{"formula": "HfSnSe2Te2", "sg": "Pm, monoclinic", "xc": "PBE+D3(BJ)", "lattice constant a [Å]": 6.455, "lattice constant b [Å]": 3.810, "lattice constant c [Å]": 6.949, "density [g/cm³]": 6.902, "mean distance to the nearest neighbour [Å]": 2.744, "β of the conventional cell [°]": 90.51}